DFT (r2SCAN) run on EuPdPtAl2 [P4/nmm] finished: sizes of spin moments (with spin-orbit coupling, Eu) = 6.75 μB
r2SCAN+U run on TlMn(BO3)2 [P-1] finished: sizes of spin moments (with spin-orbit coupling, Mn) = 3.39 μB
DFT (r2SCAN) run on Ba3U2P2O5 [I4/mmm] finished: sizes of spin moments (with spin-orbit coupling, U) = 0.91 μB
DFT (r2SCAN) run on Pu2O(PO4)2 [Cmce] finished: sizes of spin moments (with spin-orbit coupling, Pu) = 3.26 μB, net spin moment (with spin-orbit coupling) = 7.69 μB per formula unit
DFT (r2SCAN) run on TaCr2B4 [Immm] finished: sizes of spin moments (with spin-orbit coupling, Cr) = 1.64 μB
DFT (r2SCAN) run on Hf4VIn3 [P4/mmm] finished: sizes of spin moments (with spin-orbit coupling, V) = 1.96 μB
DFT (r2SCAN) run on Rh5PdPt6 [Immm] finished: sizes of spin moments (with spin-orbit coupling, Pd) = 0.14 μB, sizes of spin moments (with spin-orbit coupling, Pt) = 0.18 μB, net spin moment (with spin-orbit coupling) = 3.09 μB per formula unit
r2SCAN+rVV10 run on Tl3Mn2Se4 [C2/c] finished: sizes of spin moments (with spin-orbit coupling, Mn) = 3.97 μB